Simulation summary

With transition-state theory on r2SCAN+rVV10, we obtain for the reaction Se-Se + HF → Se-F + H-Se of one molecule with one Se-Se bond in As2Se3 glass (one bond, 2.35 Å, low-TS site, attacked Se: 1 Se, 1 As, leaving Se: 1 Se, 1 As, at 92° to the bond) (remark: not checked against measurements; a learned potential made the glass; other bonds change too; the highest of 2 saddles; the attacked bond doesn't fully break; a higher saddle may lie on the way; no tunnelling or back reaction) a log10 of the pre-exponential factor in s⁻¹ at 25 °C, including the zero-point contribution of 13.5, a log10 of the rate constant in s⁻¹ from the pre-reaction complex at 400 °C of -1.4, a log10 of the reaction rate per bond in s⁻¹ at 400 °C, in equilibrium with the gas at 1 bar of -4.8, a log10 of the pre-exponential factor in s⁻¹ at 400 °C, including the zero-point contribution of 12.9, a log10 of the rate constant in s⁻¹ from the pre-reaction complex at 900 °C of 4.5 and a log10 of the reaction rate per bond in s⁻¹ at 900 °C, in equilibrium with the gas at 1 bar of -0.1.